Crystal; Symmetry; Method; HSE06 single-axis weight of the spin polarisation at the bottom of the conduction band [%]; Spin splitting at the bottom of the conduction band with the HSE06 hybrid functional [meV]; Energy gap Eg from the HSE06 hybrid functional with spin–orbit interaction [eV]; Fraction of the valence-band-edge spin texture along a single axis (HSE06) [%]; VB-edge spin splitting Δv from HSE06 [meV]; HSE06 linear spin-splitting constant α_VBM [eV Å]
RbPSe3; P3_121; HSE06 with spin-orbit coupling; 100; 0.000; 1.90; 100; 16; 0.06
Ga3AsTeSe2; Cm; HSE06 with spin-orbit coupling; 69; 0.000; 0.74; 96; 0.000; 0.36